Relaxed structures from a DFT study of interstitial O near the interface of orthorhombic Hf0.5Zr0.5O2(100) on amorphous SiO2

They can include metastable forms and reference structures, such as a clean host or a free molecule. Learned potentials proposed many of the starting structures, and made any amorphous part.

A periodic cell (Hf25O175Si37Zr25), relaxed in r2SCAN:
262
Lattice="11.3069 0 0 0.0483 11.343 0 0 0 25.8547" pbc="T T T"
O 9.682 7.996 0.009
O 11.185 10.275 0.039
O 6.728 1.073 0.157
O 2.869 6.011 0.176
O 4.936 7.656 0.236
O 9.305 1.887 0.289
O 0.337 6.782 0.324
O 7.258 8.841 0.258
O 4.876 4.123 0.4
O 2.444 10.925 0.379
Zr 9.11 4.126 0.949
Hf 1.088 4.975 0.948
Zr 2.419 1.847 0.958
Hf 3.553 9.306 1.07
Zr 11.294 8.611 1.195
Zr 4.642 5.843 1.305
Zr 6.833 10.7 1.273
Hf 10.464 0.615 1.44
Hf 5.909 2.784 1.357
Hf 8.23 7.405 1.406
O 8.799 10.741 1.74
O 4.253 1.6 1.776
O 10.914 3.691 1.828
O 6.595 6.204 1.859
O 1.86 8.451 1.889
O 7.687 3.327 2.427
O 2.026 3.421 2.442
O 5.32 10.089 2.405
O 0.939 1.095 2.461
O 8.896 5.616 2.59
O 9.914 7.932 2.565
O 6.487 1.027 2.74
O 3.207 5.595 2.676
O 4.16 7.923 2.666
O 11.037 10.241 2.694
O 0.702 6.129 2.942
O 5.286 4.039 3.003
O 7.487 8.68 2.971
O 3.013 10.729 3.028
O 9.786 1.626 3.109
Zr 4.601 0.519 3.624
Zr 0.263 2.861 3.621
Zr 2.422 7.337 3.632
Zr 7.062 5.125 3.656
Zr 9.272 9.7 3.731
Hf 7.949 1.823 4.018
Hf 3.425 4.09 4.027
Hf 10.309 6.309 4.024
Hf 5.651 8.597 3.964
Hf 1.261 10.889 3.987
O 3.494 1.999 4.453
O 10.333 4.247 4.518
O 5.825 6.539 4.475
O 1.243 8.802 4.508
O 8.095 11.109 4.526
O 0.507 1.29 5.027
O 5.067 10.343 5.031
O 7.294 3.565 5.057
O 2.754 5.827 5.141
O 9.572 8.099 5.066
O 1.678 3.569 5.243
O 8.475 5.835 5.235
O 6.174 1.304 5.322
O 3.944 8.093 5.269
O 10.717 10.388 5.287
O 4.683 4.268 5.719
O 0.188 6.531 5.728
O 6.965 8.814 5.678
O 2.481 11.094 5.717
O 9.17 2.029 5.756
Zr 2.302 1.814 6.296
Zr 9.12 4.093 6.308
Zr 4.581 6.362 6.299
Zr 0.075 8.639 6.292
Zr 6.853 10.893 6.285
Hf 10.369 0.645 6.614
Hf 5.851 2.894 6.647
Hf 8.127 7.434 6.611
Hf 3.652 9.691 6.618
Hf 1.374 5.15 6.68
O 6.438 6.232 7.127
O 1.929 8.578 7.143
O 4.134 1.755 7.186
O 10.959 3.995 7.178
O 8.677 10.86 7.183
O 0.823 1.143 7.59
O 7.621 3.438 7.706
O 3.16 5.667 7.718
O 9.893 7.968 7.659
O 5.402 10.243 7.663
O 6.514 1.16 7.939
O 8.784 5.697 7.876
O 4.28 7.989 7.869
O 11.027 10.239 7.86
O 2.002 3.411 7.966
O 7.52 8.585 8.33
O 9.771 1.786 8.412
O 5.26 3.949 8.436
O 0.761 6.29 8.358
O 3.064 10.838 8.384
Zr 6.954 5.225 8.946
Zr 2.512 7.452 8.903
Zr 9.213 9.772 8.917
Zr 4.741 0.66 8.969
Zr 0.187 2.92 8.983
Hf 10.217 6.454 9.213
Hf 1.222 10.85 9.161
Hf 7.897 1.918 9.265
Hf 5.702 8.721 9.293
Hf 3.444 4.061 9.377
O 5.709 6.624 9.691
O 1.199 8.789 9.661
O 10.346 4.426 9.858
O 3.566 1.999 10.014
O 8.219 11.284 9.955
O 0.745 1.261 10.079
O 2.752 5.848 10.283
O 9.617 8.199 10.263
O 5.146 10.482 10.267
O 7.413 3.665 10.423
O 10.709 10.456 10.433
O 8.411 6.012 10.451
O 6.196 1.481 10.606
O 3.897 8.229 10.552
O 1.639 3.581 10.664
O 9.475 2.167 10.832
O 6.996 8.945 10.935
O 0.032 6.59 11.041
O 4.733 4.334 11.057
O 2.248 10.838 11.148
Zr 2.209 1.569 11.534
Zr 4.482 6.44 11.471
Zr 0.172 8.695 11.472
Zr 9.073 4.327 11.566
Zr 6.738 10.969 11.66
Hf 9.993 0.343 11.876
Hf 1.264 5.304 11.876
Hf 8.25 7.618 11.87
Hf 5.95 3.059 12.135
O 8.832 2.211 12.18
O 6.404 6.447 12.196
O 1.859 8.236 12.313
Hf 3.37 9.546 12.351
O 10.913 4.02 12.524
O 0.307 1.488 12.632
O 8.468 10.835 12.59
O 3.051 5.817 12.866
O 9.94 8.188 12.916
O 3.498 0.941 12.981
O 8.793 5.853 13.045
O 6.129 1.259 13.136
O 11.043 10.332 13.058
O 5.205 10.383 13.117
O 4.617 7.806 13.199
O 1.916 3.275 13.295
O 7.341 3.941 13.312
Si 0.3 2.883 13.429
O 7.311 8.363 13.55
O 4.535 3.377 13.571
Si 6.113 7.332 13.599
Si 4.836 0.503 13.8
O 0.84 5.862 13.811
Si 10.376 9.241 14.085
Si 7.784 5.25 14.205
O 2.712 9.863 14.215
Si 3.182 3.493 14.404
Si 2.322 6.12 14.359
O 6.485 6.153 14.684
O 11.055 2.684 14.885
O 0.339 8.668 14.884
O 2.93 4.872 15.2
O 2.59 7.434 15.238
Si 1.909 8.912 15.228
O 9.239 9.586 15.18
O 4.806 0.676 15.426
O 2.881 2.331 15.498
O 8.666 5.029 15.538
O 0.389 0.279 15.991
Si 11.088 1.755 16.208
Si 4.129 1.823 16.388
O 9.551 7.356 16.52
O 9.532 1.557 16.603
O 5.074 3.152 16.558
Si 9.243 8.944 16.683
O 1.819 9.542 16.74
Si 9.421 5.768 16.776
O 10.81 4.983 17.062
Si 0.583 10.493 17.175
O 0.568 2.615 17.327
O 7.518 3.062 17.33
O 10.483 9.691 17.437
O 7.814 9.152 17.469
Si 6.062 3.573 17.77
O 3.703 1.38 17.894
Si 8.713 2.142 17.864
Si 11.096 3.787 18.134
O 6.125 5.147 18.175
O 8.669 5.558 18.176
O 0.89 11.337 18.525
O 8.085 0.906 18.677
O 9.752 3.058 18.719
Si 7.093 8.909 18.931
Si 7.356 5.8 19.048
O 5.588 2.733 19.068
O 5.477 9.055 19.203
O 7.325 7.373 19.331
Si 4.276 1.837 19.362
O 0.671 4.314 19.352
O 1.274 6.894 19.696
O 7.803 9.947 19.949
Si 8.455 0.055 19.996
Si 0.327 10.949 19.991
O 0.561 9.371 20.089
O 10.079 11.249 20.11
O 4.732 0.524 20.162
O 3.309 2.654 20.395
Si 1.163 5.427 20.381
O 3.091 8.716 20.415
O 7.484 5.053 20.467
Si 1.554 8.227 20.581
Si 4.696 8.781 20.622
O 2.634 5.093 20.928
O 1.002 0.441 21.149
O 5.085 4.366 21.209
O 7.981 0.901 21.264
Si 3.575 3.903 21.433
O 5.198 7.427 21.362
Si 4.697 0.148 21.742
Si 6.581 4.609 21.727
O 0.185 5.515 21.674
O 5.064 9.919 21.721
O 1.085 7.931 22.108
O 7.204 3.246 22.304
O 3.27 0.418 22.387
Si 7.242 1.65 22.451
Si 1.699 0.655 22.573
O 5.759 1.028 22.583
Si 0.456 6.615 22.84
O 6.492 5.758 22.868
Si 5.462 7.011 22.91
O 3.384 3.67 23.032
O 1.4 2.137 23.156
O 4.081 6.677 23.665
O 10.401 6.779 23.687
O 1.229 10.923 23.681
O 8.11 1.384 23.796
O 6.171 8.213 23.758
O 1.611 6.197 23.876
Si 2.513 2.854 24.136
Si 2.819 6.945 24.678
O 3.312 1.736 24.969
O 2.649 8.476 25.169
Si 7.931 1.906 25.289
Si 10.188 6.451 25.276
Si 5.875 8.679 25.259
Si 1.137 11.105 25.268
O 1.872 3.591 25.488
O 10.682 4.801 25.522
O 7.438 3.41 25.637
O 5.204 10.107 25.633
O 0.59 1.232 25.786
O 8.639 5.906 25.822

A periodic cell (Hf25O175Si37Zr25, charge -2), relaxed in r2SCAN:
262
Lattice="11.3069 0 0 0.0483 11.343 0 0 0 25.8547" pbc="T T T"
O 9.68 8.002 0.019
O 11.187 10.27 0.031
O 6.726 1.069 0.131
O 9.304 1.871 0.248
O 2.874 6.016 0.182
O 4.935 7.654 0.246
O 0.339 6.792 0.326
O 7.256 8.848 0.259
O 4.889 4.14 0.376
O 2.441 10.933 0.378
Zr 9.102 4.129 0.941
Zr 2.409 1.85 0.968
Hf 1.089 4.983 0.965
Hf 3.553 9.331 1.115
Zr 11.291 8.617 1.211
Hf 5.901 2.789 1.341
Zr 4.642 5.84 1.323
Zr 6.833 10.711 1.282
Hf 10.455 0.618 1.438
Hf 8.225 7.409 1.416
O 8.795 10.743 1.725
O 4.248 1.606 1.764
O 10.906 3.683 1.805
O 6.595 6.207 1.85
O 1.857 8.45 1.884
O 7.677 3.329 2.404
O 2.013 3.424 2.419
O 5.32 10.086 2.409
O 0.934 1.095 2.45
O 8.892 5.618 2.573
O 9.909 7.934 2.574
O 6.476 1.033 2.717
O 3.186 5.593 2.67
O 4.149 7.924 2.678
O 11.027 10.248 2.687
O 0.686 6.122 2.929
O 5.275 4.052 2.972
O 7.481 8.677 2.968
O 3.009 10.721 3.003
O 9.771 1.63 3.085
Zr 4.604 0.521 3.635
Zr 0.248 2.864 3.623
Zr 7.057 5.131 3.661
Zr 2.415 7.337 3.653
Zr 9.268 9.702 3.752
Hf 7.936 1.825 4.018
Hf 3.417 4.091 4.03
Hf 10.298 6.31 4.034
Hf 5.649 8.596 3.988
Hf 1.257 10.888 3.991
O 3.475 1.998 4.422
O 10.311 4.246 4.492
O 5.809 6.532 4.455
O 1.236 8.803 4.496
O 8.074 11.11 4.502
O 0.493 1.291 5.01
O 7.276 3.567 5.044
O 5.049 10.345 5.029
O 2.74 5.825 5.132
O 9.559 8.104 5.076
O 1.659 3.572 5.205
O 8.463 5.84 5.222
O 6.158 1.305 5.289
O 3.938 8.086 5.278
O 10.718 10.386 5.271
O 9.152 2.022 5.728
O 4.668 4.261 5.698
O 0.178 6.534 5.712
O 6.953 8.811 5.674
O 2.469 11.088 5.698
Zr 2.282 1.821 6.295
Zr 9.093 4.094 6.318
Zr 4.559 6.355 6.318
Zr 0.061 8.649 6.316
Zr 6.834 10.904 6.307
Hf 10.347 0.641 6.623
Hf 8.123 7.445 6.638
Hf 3.621 9.688 6.645
Hf 5.841 2.882 6.662
Hf 1.353 5.146 6.677
O 4.12 1.737 7.146
O 10.937 3.986 7.136
O 6.422 6.244 7.104
O 1.91 8.548 7.134
O 8.678 10.805 7.134
O 0.811 1.148 7.578
O 5.387 10.225 7.649
O 7.613 3.437 7.706
O 3.131 5.669 7.701
O 9.9 7.964 7.675
O 6.488 1.165 7.907
O 1.991 3.405 7.892
O 8.773 5.703 7.858
O 4.244 7.98 7.887
O 11.038 10.246 7.857
O 7.505 8.552 8.341
O 9.741 1.73 8.361
O 5.228 3.966 8.396
O 0.736 6.262 8.351
O 3.029 10.827 8.369
Zr 6.932 5.225 8.937
Zr 2.477 7.436 8.943
Zr 9.229 9.784 8.941
Zr 4.714 0.668 8.971
Zr 0.175 2.887 8.958
Hf 10.212 6.432 9.25
Hf 1.202 10.872 9.234
Hf 7.914 1.9 9.325
Hf 5.687 8.689 9.298
Hf 3.406 4.063 9.361
O 5.663 6.593 9.683
O 1.17 8.784 9.676
O 10.265 4.359 9.805
O 8.072 11.21 9.831
O 3.518 2.017 9.934
O 0.712 1.289 10.088
O 5.102 10.453 10.231
O 2.733 5.836 10.272
O 9.584 8.19 10.277
O 7.283 3.698 10.404
O 8.397 5.988 10.431
O 10.668 10.489 10.441
O 1.545 3.607 10.521
O 6.129 1.465 10.58
O 3.859 8.214 10.588
O 9.162 2.141 10.964
O 6.912 8.866 10.968
O 4.638 4.294 11.069
O 11.32 6.526 11.055
O 2.263 10.87 11.156
Zr 9.025 4.25 11.493
Zr 4.433 6.416 11.493
Zr 0.102 8.721 11.483
Zr 2.178 1.709 11.595
Zr 6.675 10.932 11.614
Hf 8.227 7.578 11.888
Hf 9.891 0.474 11.983
Hf 1.196 5.159 11.972
Hf 5.914 3.046 12.121
O 6.38 6.358 12.186
Hf 3.311 9.57 12.339
O 1.782 8.321 12.356
O 8.405 10.735 12.467
O 0.446 1.453 12.624
O 10.816 3.909 12.552
O 2.935 5.936 12.837
O 3.579 1.03 12.938
O 9.917 8.158 12.942
O 2.192 3.388 12.989
O 8.797 5.812 13.003
O 6.183 1.23 13.101
O 10.991 10.326 13.051
O 5.174 10.373 13.107
O 7.47 3.825 13.21
O 4.626 7.728 13.253
O 9.52 1.78 13.539
Si 10.912 2.559 13.482
Si 6.107 7.205 13.613
O 7.305 8.242 13.598
O 4.715 3.461 13.662
Si 4.869 0.516 13.771
O 0.763 5.838 13.865
Si 10.348 9.251 14.078
Si 7.84 5.144 14.152
O 2.709 9.887 14.248
Si 3.215 3.533 14.259
Si 2.254 6.133 14.365
O 6.515 5.989 14.658
O 0.217 2.801 14.938
O 0.301 8.721 14.927
O 2.956 4.89 15.125
Si 1.884 8.937 15.239
O 9.198 9.586 15.17
O 2.52 7.442 15.263
O 4.847 0.7 15.402
O 2.943 2.383 15.398
O 8.742 4.976 15.496
O 0.445 0.323 16.03
Si 11.279 1.856 16.211
Si 4.157 1.879 16.315
O 9.686 1.765 16.541
O 9.564 7.346 16.502
O 5.141 3.167 16.558
Si 9.455 5.75 16.738
Si 9.24 8.935 16.657
O 1.798 9.547 16.773
O 10.849 4.993 17.088
Si 0.564 10.512 17.181
O 0.698 2.646 17.43
O 7.579 3.066 17.38
O 7.807 9.127 17.448
O 10.454 9.713 17.43
O 3.696 1.446 17.833
Si 8.834 2.186 17.832
Si 6.107 3.557 17.782
O 8.674 5.564 18.134
Si 11.167 3.813 18.167
O 6.143 5.13 18.209
O 0.777 0.012 18.548
O 8.284 0.868 18.584
O 9.823 3.09 18.763
Si 7.106 8.909 18.912
Si 7.388 5.805 19.037
O 5.62 2.697 19.07
O 5.49 9.046 19.194
Si 4.26 1.853 19.312
O 7.351 7.38 19.337
O 0.722 4.366 19.389
O 1.347 6.928 19.728
O 7.801 9.98 19.91
Si 8.489 0.071 19.966
Si 0.328 10.956 20.025
O 4.642 0.511 20.11
O 0.587 9.381 20.101
O 10.084 11.207 20.267
O 3.332 2.692 20.373
Si 1.215 5.467 20.416
O 7.533 5.081 20.471
O 3.121 8.779 20.459
Si 1.594 8.263 20.613
Si 4.731 8.812 20.629
O 2.677 5.124 20.978
O 1.043 0.459 21.148
O 7.931 0.979 21.161
O 5.127 4.376 21.205
Si 3.616 3.913 21.437
O 5.209 7.455 21.375
Si 4.694 0.177 21.698
Si 6.618 4.643 21.725
O 0.211 5.561 21.688
O 5.141 9.964 21.698
O 1.111 7.971 22.137
O 7.253 3.293 22.316
O 3.287 0.393 22.403
Si 7.242 1.692 22.403
O 5.738 1.116 22.498
Si 1.72 0.663 22.583
O 6.515 5.792 22.864
Si 0.476 6.652 22.863
Si 5.469 7.032 22.923
O 3.43 3.657 23.033
O 1.43 2.152 23.149
O 4.092 6.677 23.67
O 10.413 6.809 23.696
O 1.227 10.935 23.68
O 8.084 1.368 23.753
O 6.162 8.239 23.769
O 1.629 6.216 23.885
Si 2.54 2.863 24.144
Si 2.836 6.961 24.698
O 3.325 1.736 24.972
O 2.665 8.492 25.17
Si 7.926 1.897 25.257
Si 10.191 6.461 25.285
Si 5.865 8.687 25.28
Si 1.136 11.107 25.271
O 1.883 3.601 25.481
O 10.685 4.813 25.515
O 7.444 3.405 25.603
O 5.195 10.115 25.648
O 0.587 1.236 25.776
O 8.638 5.913 25.811

A periodic cell (Hf25O175Si37Zr25, charge -1, net moment 1 μB), relaxed in r2SCAN:
262
Lattice="11.3069 0 0 0.0483 11.343 0 0 0 25.8547" pbc="T T T"
O 9.687 7.999 0.015
O 11.19 10.275 0.04
O 6.735 1.066 0.147
O 2.877 6.012 0.179
O 4.941 7.654 0.239
O 9.31 1.87 0.257
O 0.342 6.786 0.326
O 7.263 8.845 0.257
O 4.892 4.128 0.39
O 2.449 10.928 0.378
Zr 9.111 4.123 0.942
Zr 2.423 1.849 0.962
Hf 1.093 4.976 0.955
Hf 3.559 9.316 1.089
Zr 11.298 8.613 1.204
Zr 4.65 5.84 1.312
Zr 6.84 10.701 1.282
Hf 10.465 0.619 1.441
Hf 5.914 2.783 1.351
Hf 8.234 7.406 1.411
O 8.803 10.743 1.737
O 4.259 1.6 1.771
O 10.915 3.681 1.813
O 6.601 6.206 1.855
O 1.864 8.45 1.886
O 7.691 3.325 2.415
O 2.028 3.423 2.428
O 5.324 10.088 2.408
O 0.943 1.096 2.458
O 8.901 5.616 2.579
O 9.917 7.932 2.571
O 6.488 1.029 2.739
O 3.208 5.595 2.674
O 4.16 7.925 2.67
O 11.038 10.245 2.694
O 0.702 6.122 2.934
O 5.29 4.043 2.988
O 7.49 8.684 2.967
O 3.016 10.727 3.018
O 9.784 1.627 3.102
Zr 4.606 0.517 3.631
Zr 0.263 2.864 3.623
Zr 2.425 7.338 3.64
Zr 7.067 5.127 3.658
Zr 9.278 9.702 3.744
Hf 7.952 1.821 4.027
Hf 3.432 4.09 4.028
Hf 10.311 6.308 4.028
Hf 5.657 8.597 3.976
Hf 1.264 10.892 3.992
O 3.498 2 4.441
O 10.326 4.246 4.503
O 5.823 6.536 4.462
O 1.245 8.804 4.501
O 8.097 11.109 4.524
O 0.509 1.293 5.023
O 5.068 10.345 5.032
O 7.295 3.566 5.053
O 2.758 5.825 5.134
O 9.575 8.104 5.072
O 1.676 3.571 5.215
O 8.475 5.841 5.225
O 6.186 1.301 5.329
O 3.947 8.093 5.269
O 10.725 10.393 5.288
O 4.688 4.262 5.71
O 0.192 6.533 5.717
O 6.969 8.816 5.675
O 2.482 11.092 5.71
O 9.169 2.024 5.758
Zr 2.303 1.82 6.297
Zr 9.11 4.096 6.316
Zr 4.576 6.362 6.304
Zr 0.082 8.645 6.304
Zr 6.856 10.894 6.307
Hf 10.366 0.642 6.633
Hf 8.137 7.441 6.621
Hf 3.647 9.693 6.633
Hf 5.856 2.888 6.665
Hf 1.373 5.146 6.671
O 6.437 6.246 7.108
O 1.931 8.56 7.138
O 4.146 1.736 7.168
O 10.955 3.988 7.15
O 8.687 10.833 7.179
O 0.822 1.152 7.586
O 7.625 3.442 7.714
O 3.152 5.671 7.707
O 9.91 7.965 7.668
O 5.404 10.241 7.659
O 2.015 3.404 7.901
O 8.783 5.707 7.859
O 4.275 7.987 7.871
O 11.05 10.239 7.863
O 6.529 1.167 7.973
O 7.522 8.579 8.334
O 9.755 1.756 8.432
O 5.244 3.964 8.415
O 0.754 6.262 8.353
O 3.059 10.832 8.378
Zr 6.938 5.236 8.93
Zr 2.509 7.438 8.923
Zr 9.245 9.758 8.923
Zr 4.728 0.677 8.986
Zr 0.193 2.901 8.959
Hf 10.228 6.424 9.229
Hf 1.236 10.852 9.219
Hf 7.914 1.931 9.341
Hf 5.697 8.709 9.294
Hf 3.421 4.068 9.364
O 5.68 6.612 9.684
O 1.203 8.767 9.675
O 10.251 4.356 9.811
O 3.537 2.019 9.979
O 8.267 11.285 9.973
O 0.699 1.265 10.085
O 5.143 10.473 10.248
O 2.738 5.842 10.284
O 9.609 8.174 10.266
O 7.315 3.706 10.409
O 8.39 6.018 10.429
O 10.726 10.409 10.424
O 1.558 3.596 10.528
O 6.173 1.469 10.614
O 3.884 8.233 10.564
O 6.97 8.923 10.941
O 9.199 2.2 11.126
O 4.66 4.319 11.069
O 11.329 6.513 11.055
O 2.266 10.866 11.152
Zr 9.012 4.338 11.514
Zr 4.443 6.442 11.486
Zr 0.15 8.657 11.486
Zr 2.167 1.681 11.588
Zr 6.698 10.952 11.663
Hf 9.909 0.356 11.799
Hf 8.235 7.613 11.879
Hf 1.247 5.175 11.956
Hf 5.897 3.062 12.138
O 6.384 6.423 12.183
O 1.836 8.288 12.347
Hf 3.337 9.584 12.36
O 10.833 3.978 12.519
O 8.426 10.793 12.548
O 0.35 1.43 12.567
O 3.545 0.986 12.947
O 2.995 5.893 12.864
O 9.922 8.176 12.932
O 2.11 3.345 13.023
O 8.785 5.855 13.026
O 10.99 10.344 13.03
O 6.161 1.255 13.13
O 5.195 10.388 13.127
O 7.411 3.899 13.213
O 4.616 7.788 13.224
O 9.378 1.966 13.365
Si 10.919 2.611 13.374
O 4.648 3.43 13.65
Si 6.102 7.282 13.601
O 7.301 8.316 13.574
Si 4.852 0.526 13.794
O 0.786 5.867 13.83
Si 10.351 9.271 14.07
Si 7.799 5.202 14.166
O 2.71 9.886 14.247
Si 3.161 3.506 14.277
Si 2.269 6.126 14.37
O 6.489 6.074 14.659
O 0.062 2.719 14.89
O 0.313 8.721 14.894
O 2.904 4.86 15.148
Si 1.889 8.929 15.239
O 9.211 9.599 15.171
O 2.54 7.439 15.257
O 4.819 0.703 15.419
O 2.889 2.353 15.41
O 8.69 4.988 15.502
O 0.409 0.285 16.018
Si 11.208 1.803 16.201
Si 4.113 1.874 16.335
O 9.616 1.696 16.522
O 9.541 7.344 16.484
O 5.082 3.176 16.558
Si 9.428 5.753 16.738
Si 9.23 8.934 16.657
O 1.796 9.533 16.769
O 10.822 4.984 17.055
Si 0.558 10.489 17.187
O 7.533 3.051 17.341
O 0.642 2.633 17.375
O 7.798 9.129 17.445
O 10.454 9.686 17.436
O 3.666 1.435 17.849
Si 8.776 2.164 17.815
Si 6.072 3.559 17.771
Si 11.13 3.803 18.137
O 8.666 5.558 18.139
O 6.131 5.131 18.194
O 0.782 0.002 18.541
O 8.219 0.867 18.592
O 9.784 3.072 18.717
Si 7.092 8.904 18.91
Si 7.371 5.799 19.036
O 5.596 2.702 19.061
O 5.476 9.04 19.187
Si 4.249 1.845 19.322
O 7.339 7.374 19.328
O 0.684 4.346 19.362
O 1.304 6.911 19.71
O 7.787 9.969 19.913
Si 8.467 0.064 19.966
Si 0.317 10.949 20.018
O 4.655 0.509 20.116
O 0.575 9.374 20.099
O 10.07 11.211 20.22
O 3.315 2.676 20.381
Si 1.184 5.447 20.394
O 3.105 8.742 20.434
O 7.512 5.066 20.465
Si 1.573 8.242 20.597
Si 4.712 8.794 20.618
O 2.652 5.109 20.946
O 1.018 0.453 21.15
O 7.934 0.962 21.177
O 5.105 4.375 21.2
Si 3.595 3.91 21.43
O 5.205 7.442 21.365
Si 4.686 0.162 21.702
Si 6.599 4.63 21.721
O 0.198 5.534 21.681
O 5.105 9.943 21.696
O 1.101 7.946 22.123
O 7.225 3.276 22.312
O 3.275 0.397 22.393
Si 7.233 1.675 22.412
O 5.737 1.079 22.517
Si 1.707 0.658 22.579
O 6.505 5.778 22.861
Si 0.469 6.63 22.852
Si 5.467 7.025 22.913
O 3.409 3.666 23.028
O 1.418 2.144 23.154
O 4.089 6.679 23.666
O 10.411 6.792 23.692
O 1.226 10.929 23.682
O 8.084 1.369 23.762
O 6.168 8.229 23.761
O 1.623 6.204 23.881
Si 2.532 2.859 24.138
Si 2.831 6.951 24.687
O 3.325 1.738 24.969
O 2.66 8.482 25.17
Si 7.931 1.895 25.264
Si 10.194 6.454 25.281
Si 5.876 8.683 25.269
Si 1.141 11.107 25.272
O 1.884 3.596 25.483
O 10.689 4.805 25.518
O 7.448 3.402 25.616
O 5.204 10.11 25.642
O 0.596 1.235 25.784
O 8.643 5.908 25.816
